Simulation summary

Task: estimate the optPBE-vdW result for the (101) surface plane of AgCu (space group P4/nmm, No. 129) (8.3 Å thick).
Answer: E_vac − EF 4.6 eV

Task: estimate the r²SCAN result for the (100) surface plane of TiSi (titanium monosilicide) (space group Cmmm, No. 65) (5.4 Å thick).
Answer: E_vac − EF 3.9 eV

Q: What does LDA give for the (110) surface of B2 ScAg (space group Pm-3m) (7.2 Å film)?
A: The E_vac − EF is 3.2 eV.

Task: estimate the r2SCAN+rVV10 result for a sheet of TaMoS2Se2 (space group Pmc21) (2 layers) (remark: doubtful).
Answer: E_vac − EF 5.9 eV